ZnAs2 (space group P43212), Si_As, site 8b at 0.17 0.69 0.45 by hybrid DFT (HSE06) (remark: further charges may be stable) → transition level above valence band (0/-1) 0.45 eV, transition level below conduction band (0/-1) 1.28 eV
CaAl2O4 (space group P21/c), Si on Al's site, site 4e at 0.23 0.06 0.37 by r2SCAN with HSE06 band edges (remark: further charges may be stable) → transition level above valence band (+1/-1) 6.15 eV, transition level below conduction band (+1/-1) 0.11 eV
Bi2Mg2Ca (space group P-3m1), Li_Ca by hybrid DFT (HSE06) → transition level above valence band (0/-1) 0.01 eV, transition level below conduction band (0/-1) 1.10 eV
beta-Ga2O3 (space group C2/m), C_O–Fe_Ga center by hybrid DFT (HSE06) (remark: the host may rearrange around C_O–Fe_Ga(+6); C_O–Fe_Ga(+6) may not be converged; the host may rearrange around C_O–Fe_Ga(+5); C_O–Fe_Ga(+5) may not be converged) → transition level above valence band (+6/+5) 1.48 eV, transition level below conduction band (+6/+5) 2.70 eV